First-principles data

At the GGA-PBEsol level, PdPtSi<sub>2</sub> [P2<sub>1</sub>] (remark: doubtful: it relaxed to a cell whose proportions differ from the given one's by over 8%) shows a near-Fermi-level density of states (DOS, window half-width ≈ 0.2 eV) of 0.246 states/eV per atom.
According to GGA-PBEsol, Al<sub>2</sub>Ga<sub>2</sub>InN<sub>5</sub> [R3m] (uniaxial [1-100] strain of +3%, laterally clamped) has an electron band mass of 0.16 m₀.
According to GGA-PBEsol, Ta<sub>3</sub>SiC<sub>4</sub> [P-43m] (under +2.25% shear between [001] and [110]) has a near-Fermi-level density of states (DOS, window half-width ≈ 0.2 eV) of 0.545 states/eV per atom, an energy difference ΔE with respect to the unstrained lattice of 1.723 meV/atom and a shearing stress of 1.879 GPa.
According to GGA-PBE, Al<sub>4</sub>Au<sub>4</sub>HfBa [P4mm] has a near-Fermi-level density of states (DOS, window half-width ≈ 0.2 eV) of 0.498 states/eV per atom.
According to GGA-PBE, Al2PSb [R3m] (-1% uniaxial strain along [0001]) has a volume of 25 A^3/atom.
According to GGA-PBEsol, MgPtO<sub>2</sub> [R-3m] has a density of 9.338 g cm⁻³, an average nearest-neighbor distance ⟨d<sub>NN</sub>⟩ of 1.946 Å, a unit-cell edge length a of 2.911 Å, a c-axis length of 18.28 Å and a ⟨d<sub>NN</sub>⟩ (Mg site, 6-fold coordination) of 2.023 Å.
At the PW91 level, CsRbCd2F6 [Fm-3m] (-1% uniaxial strain along [111]) shows an electron band mass of 0.41 m₀.
At the GGA-PBEsol level, HfSnSi<sub>2</sub>O<sub>8</sub> [Imm2] (at a pressure of 5 GPa) shows a volume of 10 A^3/atom.